Simulation summary

[r2SCAN+rVV10] SiMe2Cl2 adsorbed on α-cristobalite SiO2(101) with 2.4 OSiMe3 and 2.4 OH per nm², coverage 0.61 per nm², intact (remark: not checked against measurements; one of several forms of this termination): Ead (negative values indicate attraction to the surface) = -0.42 eV